Simulation summary

r2SCAN gives Ni2AuAgPb4 (space group P2/m) (on the lattice of Ni2AuAgSn4) a K0 of 130 GPa.
PBEsol predicts that tetragonal Mg2Sc2Cu (space group No. 139) has a K0 of 57 GPa.